amorphous In-Ga oxide (In:Ga = 1:5), O atom (bonded to 3 Ga; 2.86 Å from the defect) at an O vacancy holding two H (charge +2; as one H on metal and a hydroxyl; the missing O was bonded to 3 Ga; nearest metals Ga at 2.0 Å, Ga at 2.2 Å, Ga at 2.6 Å, Ga at 3.2 Å and Ga at 3.4 Å)
functional: LAK on r2SCAN geometries
remark: such values missed their lab check; a learned potential made the glass
¹⁷O C_Q: 3.94 MHz

gas-phase dissociation Sn(nBu)Cl2⁺ → SnCl2 + nBu⁺ (rearranged)
functional: ωB97M-V//ωB97X-D3(BJ)
remark: not checked against measurements
energy change on dissociation at 0 K: 0.59 eV

gas-phase protolysis Ni(tmeda)Cl2 + HCOOH → Ni(tmeda)(HCOO)Cl + HCl, tmeda: tetramethylethylenediamine
functional: transition-state theory with Eckart tunneling on ωB97M-V//ωB97X-D3(BJ)
remark: this method missed its lab check on rates
log10 of the per-collision reaction probability at 100 °C in the high-pressure limit: -7.1
log10 of the per-collision reaction probability at 200 °C in the high-pressure limit: -6.9
log10 of the per-collision reaction probability at 300 °C in the high-pressure limit: -6.7
log10 of the per-collision reaction probability at 400 °C in the high-pressure limit: -6.6

amorphous In-Ga-Zn-O (In:Ga:Zn = 2:1:2), Ga atom (bonded to 4 O; 2.90 Å from the defect) at interstitial H (charge +1; as a hydroxyl; nearest metals In at 2.5 Å, Zn at 2.7 Å, In at 2.8 Å, Ga at 2.9 Å and In at 3.1 Å)
functional: HSE06 on r2SCAN geometries
remark: such values missed their lab check; a learned potential made the glass
⁷¹Ga quadrupolar coupling constant C_Q: -15.6 MHz

gaseous W(CO)5(PH3), name: pentacarbonyl(phosphine)tungsten
functional: PBE0-D3(BJ)//ωB97X-D3(BJ)
remark: not checked against measurements; the ion is at best metastable
EA_ad: 0.69 eV
vertical electron detachment energy of the anion: 0.78 eV

decomposition of SiH₃N(CH₃)₂* to SiH₂N(CH₃)₂* + H* over silicon-terminated tetragonal MoSi₂(112) with preadsorbed oxygen (12.1 atoms/nm²), 1.24 nm² cell
functional: optB88-vdW//rev-vdW-DF2
remark: the same calculation in rev-vdW-DF2 missed its lab check on clean surfaces' barriers; the layer has a lower arrangement that the search missed; the surface itself rearranges; may include a further rebuilding of the surface; it binds differently on the clean surface
difference in gas-referenced transition-state energy between the covered and clean surfaces (covered − clean): 0.64 eV

freestanding (112)-oriented tetragonal ZrO₂ (P42/nmc) thin film with a thickness of 8 cation layers, indexed on a 3.6 × 3.6 × 5.2 Å cell, with 1 × (3 O replaced by 2 N) on each face per 37 Å² cell
functional: one-shot HSE06 on r2SCAN+rVV10 orbitals and geometries
remark: not checked against measurements; it may have no barrier to the lower form; only metastable; the k-mesh can miss a band edge
ionization energy of the surface with the higher vacuum level: 5.98 eV
ionisation energy on the lower-vacuum-level side: 5.80 eV
electron affinity χ on the side with the higher vacuum level: 1.39 eV
E_vac − E_CBM on the side where the vacuum level is lower: 1.21 eV
theoretical energy band gap (counting any surface states): 4.59 eV

complex of TiHCl₃ with AlH₂Cl formed when TiCl₄ and AlH₃ exchange ligands in the gas phase, singlet
functional: PBE0-D3(BJ)//ωB97X-D3(BJ)
remark: not checked against measurements
relative enthalpy at 298 K (vs. separated reactants): -94.8 kJ/mol

the gas-phase dissociative ionization e⁻ + VBr4 → VBr3⁺ + Br + 2 e⁻
functional: r2SCAN-D4//ωB97X-D3(BJ)
remark: not checked against measurements
thermochemical onset at 0 K: 11.39 eV

(010)-oriented monoclinic HfO₂ between two (001)-oriented TiN electrodes with O added at an areal density of 7.5 nm⁻², O atom (bonded to 1 Ti at 1.95 Å and 2 Hf at 2.13 to 2.17 Å; 1.6 Å from the defect's centre; 1.9 Å into the monoclinic HfO2(010) from the electrode's outer plane) at an O vacancy (2.1 Å into the monoclinic HfO2(010) from the electrode's outer plane) in a stack
functional: PBEsol ΔSCF on r2SCAN geometries
remark: atoms' shifts narrowly missed their lab check; one small model of the interface; includes a wider rearrangement of the stack; the shift's zero is unsure by a few tenths of an eV
ΔBE(O 1s) vs. the defect-free m-HfO₂(010) mean at 3–5.5 Å from the metal: -0.13 eV
O 1s binding-energy shift excluding final-state screening, referenced to the average 3 to 5.5 Å from the metal in monoclinic HfO₂(010) without the defect: 0.35 eV
final-state binding-energy shift ΔE_final of O 1s w.r.t. the site average in pristine m-HfO₂(010) at a distance of 3 to 5.5 Å from the metal: -0.48 eV

the gas-phase abstraction SiHCl3 + SiCl3 → SiHCl2 + SiCl4
functional: PBE0-D3(BJ)//ωB97X-D3(BJ)
remark: the same calculation in ωB97M-V missed its lab check on activation energies
298 K activation enthalpy for the doublet channel measured from the separated-reactant asymptote: 58.5 kJ/mol

CH₃-terminated amorphous SiO₂ (4.1 Si-CH₃ nm⁻²), C atom (in C7H6O; bonded to 3 C) of reacted benzaldehyde (turned into C8H9O (with CH3 from the slab, on Si)), coverage 0.69 per nm²
functional: r2SCAN on r2SCAN+rVV10 geometries
remark: one small patch, and a learned potential made the glass; other products may be lower
Q_Bader of C (ground state): -0.08 e
Bader charge on core-ionised C, counting the hole's positive charge: -1.22 e
adsorbate's uptake of Bader electrons in response to core ionisation (overstates the charge transfer): 0.18

freestanding (100)-oriented tetragonal Hf₀.₅Zr₀.₅O₂ (P42/nmc) thin film with a thickness of 8 cation layers, indexed on a 3.6 × 3.6 × 5.2 Å cell, Hf and Zr in alternate planes, with 1 × (O replaced by 2 F) on each face per 37 Å² cell
functional: r2SCAN+rVV10
remark: not checked against measurements; it may have no barrier to the lower form; only metastable
surface energy γ (mean of both faces, relative to the crystal and free HF and H2O at 0 K): 0.50 J/m²
E − E_ref (ref.: bulk monoclinic P21/c with isolated HF and H₂O at 0 K): 239.9 meV per cation
energy relative to the most stable structure found for this film: 3 meV per cation
absolute vacuum-level difference between the two surfaces: 0.00 eV

gas-phase reaction Hf(OEt)4 + H2S → Hf(OEt)3(SH) + EtOH
functional: ωB97M-V//PBE0-D3(BJ)
remark: not checked against measurements
ΔrH(298 K): 34.1 kJ/mol
ΔG_rxn at 298 K and 1 bar: 32 kJ/mol
ΔG_rxn at 500 K and 1 bar: 28 kJ/mol
ΔG_rxn at 700 K and 1 bar: 24 kJ/mol

bare Ru(0001) surface, band of the scissor of NH2 bonded to two Ru (one mode per cell) at the reacting site after the step NH3 → NH2* + H* (NH3 dissociates at a bond to H), 1.0 nm² cell
functional: DFT (PBEsol)
remark: such values missed their lab check in r2SCAN+rVV10; the product may have lower forms
harmonic frequency: 1474 cm-1

reaction Mo((CH3)3CN)2(N(CH3)2)2* → Mo((CH3)3CN)(N(CH3)2)2* + (CH3)3CN* on Mo(110) precovered with 9.1 NH per nm², 1.75 nm² cell
functional: harmonic transition-state theory on optB88-vdW//rev-vdW-DF2
remark: the same calculation in rev-vdW-DF2 missed its lab check on clean surfaces' barriers; it may split as it lands; the layer rearranges into a higher form than its reference, and a lower one may exist; may be too fast, as any rise to the separated fragments isn't counted
log10 of the forward rate constant in s⁻¹ at 200 °C: -11.7
log10 of the forward rate constant in s⁻¹ at 300 °C: -8.7
log10 of the forward rate constant in s⁻¹ at 400 °C: -6.6